Calculated properties

[DFT-PBEsol] Fe2CoNi (Pmm2), Al_Ni (next to 3 Co, 8 Fe and 1 Ni), 1 in 6 (remark: doubtful): substitution energy = -0.84 eV
[PET-OMat-S (machine-learned potential)] pyrite-type CuS2, Ni_Cu, 1 in 8: substitution energy = -0.61 eV